Computed values

potassium tetrachlorozincate (space group No. 62); r²SCAN+rVV10 shifted to the HSE06 gap; RI (long-wavelength limit) 1.63; high-frequency relative permittivity 2.65; index of refraction at 589 nm 1.65; optical anisotropy Δn in the long-wavelength limit 0.023; birefringence at a wavelength of 589 nm 0.024; Abbe no. 48
Bi3O5 (space group No. 2); r²SCAN shifted to the HSE06 gap; RI (long-wavelength limit) 2.38; high-frequency relative permittivity 5.64; index of refraction at 589 nm 2.60; optical anisotropy Δn in the long-wavelength limit 0.179; birefringence at a wavelength of 589 nm 0.433; absorption threshold for vertical transitions at α = 1 μm⁻¹ 2.35 eV
BaSm2Ti3O10 (space group No. 63); r²SCAN shifted to the HSE06 gap; RI (long-wavelength limit) 2.14; high-frequency relative permittivity 4.59; index of refraction at 589 nm 2.20; optical anisotropy Δn in the long-wavelength limit 0.041; birefringence at a wavelength of 589 nm 0.041; Abbe no. 26
CrV2Cl6 (space group P-1); r²SCAN+U+rVV10 shifted to the HSE06 gap; RI (long-wavelength limit) 1.84; high-frequency relative permittivity 3.39; index of refraction at 589 nm 1.88; optical anisotropy Δn in the long-wavelength limit 0.089; birefringence at a wavelength of 589 nm 0.102; Abbe no. 33
MgV2O4 (space group I41/a); r²SCAN+U shifted to the HSE06 gap; RI (long-wavelength limit) 2.07; high-frequency relative permittivity 4.29; index of refraction at 589 nm 2.18; optical anisotropy Δn in the long-wavelength limit 0.101; birefringence at a wavelength of 589 nm 0.153; Abbe no. 9.0
TaSb3O8 (space group Pc); r²SCAN shifted to the HSE06 gap; RI (long-wavelength limit) 2.18; high-frequency relative permittivity 4.75; index of refraction at 589 nm 2.25; optical anisotropy Δn in the long-wavelength limit 0.108; birefringence at a wavelength of 589 nm 0.125; Abbe no. 23
RbNaPuBr6 (space group No. 163); r²SCAN+rVV10 shifted to the HSE06 gap; RI (long-wavelength limit) 1.78; high-frequency relative permittivity 3.16; index of refraction at 589 nm 1.86; optical anisotropy Δn in the long-wavelength limit 0.041; birefringence at a wavelength of 589 nm 0.078; absorption threshold for vertical transitions at α = 1 μm⁻¹ 2.33 eV
K2NaIrH6 (space group No. 225); r²SCAN shifted to the HSE06 gap; RI (long-wavelength limit) 1.83; high-frequency relative permittivity 3.35; index of refraction at 589 nm 1.87; Abbe no. 27; absorption threshold for vertical transitions at α = 1 μm⁻¹ 5.09 eV; computed offset of the absorption onset above the band gap 1.21 eV
Ca7Mg2N6 (space group C2/m); r²SCAN shifted to the HSE06 gap; RI (long-wavelength limit) 2.32; high-frequency relative permittivity 5.39; index of refraction at 589 nm 2.55; optical anisotropy Δn in the long-wavelength limit 0.131; birefringence at a wavelength of 589 nm 0.232; absorption threshold for vertical transitions at α = 1 μm⁻¹ 2.31 eV
NdTmS3 (space group P21/m); r²SCAN shifted to the HSE06 gap; RI (long-wavelength limit) 2.58; high-frequency relative permittivity 6.65; index of refraction at 589 nm 2.78; optical anisotropy Δn in the long-wavelength limit 0.018; birefringence at a wavelength of 589 nm 0.032; absorption threshold for vertical transitions at α = 1 μm⁻¹ 2.27 eV
K4TlI5 (space group I4/m); r²SCAN shifted to the HSE06 gap with spin–orbit coupling; RI (long-wavelength limit) 1.87; high-frequency relative permittivity 3.49; index of refraction at 589 nm 1.95; optical anisotropy Δn in the long-wavelength limit 0.031; birefringence at a wavelength of 589 nm 0.055; Abbe no. 15
BiMnSe2Br (space group No. 62); r²SCAN+rVV10 shifted to the HSE06 gap; RI (long-wavelength limit) 3.01; high-frequency relative permittivity 9.08; index of refraction at 589 nm 3.46; optical anisotropy Δn in the long-wavelength limit 0.237; birefringence at a wavelength of 589 nm 0.395; absorption threshold for vertical transitions at α = 1 μm⁻¹ 2.50 eV